Calculated properties

Q: What does Boltzmann equation in r²SCAN give for MgZnTeSe in R3m?
A: The ratio of coherence conductivity κc to total lattice thermal conductivity κL at 300 K (BTE with the r2SCAN functional) is 0.44 %, the r2SCAN Boltzmann-transport lattice thermal conductivity anisotropy (highest/lowest direction) at 300 K is 1.33, the lattice thermal conductivity along the least conductive direction at 300 K (BTE, r2SCAN) is 11.43 W/(m K), the mean relative spectral width of the phonon modes at 300 K from Boltzmann transport theory at the r²SCAN level is 0.80 % and the directionally averaged lattice thermal conductivity κL at 300 K from the r2SCAN phonon BTE is 13.95 W/(m K).

Task: estimate the r²SCAN, with independent particles result for Na2Pd3Sn5 in Cmc21.
Answer: 193 nm k value of the film 1.78, Re(ñ) of the film at 193 nm 1.07 and film thickness required to reach an optical density of 3 at 193 nm 63 nm

Q: What does BSE on r²SCAN give for octalithium silicate in P63cm?
A: The O K-edge linear dichroism is 0.66 Mb and the energy of the first O K-edge peak below the conduction band minimum (BSE) is 0.8 eV.

Task: estimate the r²SCAN with independent particles and HSE06's gap, at 589 nm result for zavaritskite (bismuth oxyfluoride) in P4/nmm.
Answer: optical birefringence at λ = 589 nm (provided ħω is below the direct bandgap) 0.102 and refractive index n at 589 nm (below the direct band gap) 2.18

Task: estimate the r²SCAN, at 300 K with vibrations result for ScTi4S8 in R-3m.
Answer: mean atomic volume at T = 300 K (r²SCAN, lattice vibrations included) 19.23 A^3/atom

Task: estimate the r²SCAN result for AuInSe2 in R-3m.
Answer: mean atomic volume 27.6 A^3/atom

Q: What does HSE give for Ba4ZrTi3O12 in I4mm?
A: The mean atomic volume is 13.2 A^3/atom.

Q: What does Boltzmann equation in PET-MAD, on a structure that the potential relaxed and DFT didn't give for Pt2Se3 in R-3m (temperature: 300, grain: 50) (remark: without scattering by electrons; metallic, and in good metals electrons carry most of the heat; the lattice part leaves out scattering by electrons, so may be too high)?
A: The average κL at 300 K (MLIP, BTE) is 20.06 W/(m K), the average lattice thermal conductivity without isotope scattering at 300 K from the Boltzmann transport equation with a machine-learned interatomic potential is 20.85 W/(m K) and the orientationally averaged lattice thermal conductivity κ_lat with grain-boundary scattering (d = 50 nm, T = 300 K, ML potential, BTE) is 8.04 W/(m K).

Task: estimate the r²SCAN result for Fe5Co4 in I4/mmm.
Answer: largest site-resolved magnetic moment 3.03 μB, saturation magnetic polarisation Js 2.44 T, absolute DOS spin polarization at EF 40 % and ferromagnetic stabilization energy relative to the lowest competing magnetic order 208 meV per magnetic atom

Task: estimate the derived from AMSET without the carriers' screening of phonons (r²SCAN's bands fitted to HSE06's, with spin-orbit coupling), and from the phonons' Boltzmann equation (r²SCAN) result for B1 barium telluride.
Answer: dimensionless figure of merit at 600 K, optimized over hole concentration, with the phonon thermal conductivity scaled from 300 K 0.0784

Q: What does Boltzmann equation in r²SCAN give for Ca4GeN4 in P21/c?
A: The ratio of coherence conductivity κc to total lattice thermal conductivity κL at 300 K (BTE with the r2SCAN functional) is 15.20 %, the ratio of the largest to the smallest principal lattice thermal conductivity at 300 K calculated with r2SCAN is 1.3, the smallest principal value of the lattice thermal conductivity tensor at 300 K calculated with the r²SCAN functional is 3.37 W/(m K), the mean phonon Γ/ω (r2SCAN, 300 K) is 1.9 % and the directionally averaged lattice thermal conductivity κL at 300 K from the r2SCAN phonon BTE is 3.71 W/(m K).

Task: estimate the r²SCAN result for CaIr2O6 (0001) in P-31m.
Answer: E_surf 0.88 J m-2

Q: What does r²SCAN give for RbLiO in Pnma?
A: The net spin moment is 0.00 μB/atom.

Q: What does r²SCAN give for La2O in P4/mmm?
A: The mean atomic volume is 23.1 A^3/atom.

Task: estimate the Meep, on r²SCAN+rVV10 result for Sc2SbS in Pnma.
Answer: WGP extinction ratio at 248 nm 31.5 dB and transmittance of the wire-grid polariser at a wavelength of 248 nm 44 %

Task: estimate the r²SCAN result for Bi4Mn3ScO12 in C2.
Answer: ρ 8.09 g/cm3, formation energy ΔEcp relative to the most competing phases 41 meV atom⁻¹ and E_coh per atom 4.73 eV/atom